## intermetallic Nb7Mo(100) slab [I4/mmm, no. 139], 9.2 Å film
PBEsol results
surface energy per unit area: 2.4 J m-2

## Sc6BiSe3 [P21/m], (010) surface, 5.8 Å film
PBEsol results
surface energy per unit area: 1.0 J m-2

## BiInO3 [Pnma], (001) surface, 5.6 Å film
HSE06 results
surface energy per unit area: 0.4 J m-2

## Ta3WMo8 [Immm], (001) surface, 14.3 Å film
r2SCAN results
surface energy per unit area: 3.6 J m-2

## potassium sodium mercury bromide KNaHg2Br6 [R-3, no. 148], (11-20)-oriented surface, 10.7 Å film
r2SCAN+SOC results
remark: doubtful: it includes the strain energy of another functional's geometry
surface energy per unit area: 0.1 J m-2

## intermetallic RhCo2Pt(100) slab [I-4m2, no. 119], 3.7 Å film
r2SCAN+rVV10 results
surface energy per unit area: 2.5 J m-2

## Ba2CuZn [P63/mmc], (10-10) surface, 11.5 Å film
PBEsol results
surface energy per unit area: 0.6 J m-2

## zirconium ruthenium silicide ZrRu2Si2 [I4/mmm, no. 139], (100)-oriented surface, 4.1 Å film
vdW-DF2 results
remark: doubtful: it includes the strain energy of another functional's geometry
surface energy per unit area: 1.7 J m-2

## vanadium gallium carbide V2GaC [P63/mmc, no. 194], (10-10)-oriented surface, 10.0 Å film
PBEsol results
surface energy per unit area: 3.2 J m-2

## HfNbCSn(11-20) slab [P-3m1, no. 164], 8.2 Å film
MACE-MPA-0 (machine-learned potential) results
surface energy per unit area: 1.9 J m-2

## LaIrSbO(100) slab [P4/nmm, no. 129], 10.5 Å film
SevenNet-l3i5 (machine-learned potential) results
surface energy per unit area: 0.7 J m-2

## intermetallic TiAu2Cu(110) slab [P4/mmm, no. 123], 4.2 Å film
PBEsol results
surface energy per unit area: 1.5 J m-2

## intermetallic BaIr4In6(100) slab [I-42m, no. 121], 10.5 Å film
r2SCAN results
surface energy per unit area: 1.4 J m-2

## iron mercury oxide FeHgO [C2/m, no. 12], (100)-oriented surface, 4.3 Å film
PBEsol results
surface energy per unit area: 0.6 J m-2

## radium telluride RaTe [Fm-3m, no. 225], (001)-oriented surface, 10.7 Å film
LAK results
remark: doubtful: it includes the strain energy of another functional's geometry
surface energy per unit area: 0.3 J m-2

## intermetallic GaBi2(100) slab [I4/mmm, no. 139], 9.3 Å film
HSE12s results
remark: doubtful: it includes the strain energy of another functional's geometry
surface energy per unit area: 0.4 J m-2